## the gas-phase dissociative electron attachment e⁻ + CuCp(NMe3) → Cu(NMe3) + Cp⁻
ωB97M-V//ωB97X-D3(BJ) results
remark: not checked against measurements
thermochemical threshold energy at 0 K: 1.53 eV